According to r2SCAN, Cd3Zn2Se4Te (Cm) has a V/N of 27.4 Å³/atom.
At the Stillinger-Weber (force field) level, Cd4S3Te (P3m1) shows a V/N of 26.9 Å³/atom.
According to PBEsol+DMFT, Al2Ru (I4/mmm) has a max. long-lived d moment (PM state) of 0.000 μB, a max. instantaneous d moment of 1.383 μB and a mass enhancement factor of 1.097.
According to r2SCAN, InAlPtBa (Cm) has a unit-cell edge length a of 7.770 Å, a b-axis length of 4.490 Å, a unit-cell parameter c of 6.677 Å, a volumetric mass density of 7.333 g/cm^3, a mean nearest-neighbor separation of 2.897 Å and an average distance from Al to its 6 nearest neighbors of 2.723 Å.